compound & case & functional & remark & summed infrared intensity of their stretches (before the step, field normal to the surface) [km/mol] \\
\hline
Si(110) with adsorbed H covering the rest of the surface & those unreacted Si-H bonds that were held in place (9 per cell) around the step SiH4(g) → SiH3* + H* (at two bonded surface atoms (bare Ge and bare Ge)), 1.3 nm² supercell & finite-field PBEsol & not checked against measurements; each bond is taken as a local mode & 65 \\
α-quartz SiO$_{2}$(0001) with 9.7 geminal SiOH/nm² & those unreacted O-H bonds that were held in place (8 per cell) around the step O-H* + HfCl4 → O-HfCl3* + HCl, 1.4 nm² supercell & finite-field PBEsol & not checked against measurements; each bond is taken as a local mode & 9 \\